{"compound": "Y-substituted m-phase Hf₀.₅Zr₀.₅O₂ (P21/c) with an Y cation fraction of 6.25% and a compensating O-vacancy fraction of 1.56%", "system": "film constrained in plane to the (001) net of the polar phase, biaxially strained by -2%, own lowest-energy orientation, alloy modeled by one Hf₁₅Zr₁₅Y₂O₆₃ SQS", "method": "GGA-PBEsol", "remark": "not checked against measurements", "direction-averaged clamped-strain static permittivity": 18.1, "ε_⊥ at constant strain (long axis ∥ film normal, twofold axis in the film plane)": 15.8, "one third of the trace of the optical dielectric tensor": 5.07, "lowest principal clamped static permittivity ε^S": 15.5, "intermediate principal static dielectric constant at constant strain": 18.9, "maximum principal value of the clamped static dielectric tensor (constant strain)": 19.8}
{"compound": "cleavage of the Si–O bond of the borosilicate glass model cluster Si(OH)₃-OB(OH)₃⁻ by aqueous H₃PO₄", "system": "microsolvated by 3 extra waters, 1 mol/L etchant, associative route", "method": "B3LYP-D4/C-PCM", "remark": "this method missed its lab check", "Gibbs energy change at 25 °C on going from the structure at the foot of the ωB97M-V barrier to the one at its top [kJ/mol]": 76.0}
{"compound": "tetragonal lead titanium oxide", "space_group": "P4mm, tetragonal", "system": "point defect P_Ti", "method": "DD-RSH-CAM", "remark": "this method missed its lab check", "highest stable charge q [e]": 1, "minimum stable charge q_min [e]": -1}
{"compound": "alpha-gallium(III) nitride", "system": "point defect Mn_Ga, charge 0, spin 2, about C3v symmetry, nucleus: Ga with 4 N at 1.94 to 1.95 Å, 4.5 Å from the atom with the most spin, mean of 3 alike", "method": "HSE06", "remark": "the isotropic part lacks core polarization", "principal value of A(⁶⁹Ga) closest to zero [MHz]": 0.01, "⁶⁹Ga A-tensor eigenvalue of intermediate magnitude [MHz]": 0.03, "⁶⁹Ga principal hyperfine coupling constant (largest in magnitude) [MHz]": 0.64}